DFT results

1. KNiNpS3 (space group Cmcm): r²SCAN me* 8.20 m0
2. CHCuN7 (space group P2_12_12_1): r2SCAN+rVV10 me* 7.10 m0
3. NaLaSiO4 (space group Pnma): r²SCAN me* 0.80 m0
4. CdIn4Sb4Se (space group R3m): HSE06+SOC me* 0.03 m0
5. Sr2InTiS5 (space group Cmc21): r²SCAN me* 27.00 m0
6. MgCoGaO4 (space group P4_122): r2SCAN+U me* 1.60 m0
7. Ba3GaAs3 (space group Cmce): r2SCAN+rVV10 me* 0.64 m0
8. lithium beryllium phosphate (space group R3): r²SCAN me* 0.59 m0
9. Tm2Ru2O7 (space group Fd-3m): r²SCAN me* 1.30 m0
10. Pa2TeO8 (space group C2/m): r²SCAN me* 1.30 m0
11. calcium metagermanate wollastonite: r²SCAN me* 0.47 m0
12. CsHoSnCl6 (space group P312): r2SCAN+rVV10 me* 2.40 m0
13. ordered Ba3Sb0.5AsP0.5 (space group P2_1/c): r2SCAN+rVV10 me* 0.29 m0
14. CsBeAuS2 (space group Cmme): r2SCAN+rVV10 me* 0.42 m0
15. Rb4P2Se6·4H2O (space group Pnnm): r²SCAN me* 0.54 m0
16. Rb2Al2P2O (space group C2/m): r²SCAN me* 0.41 m0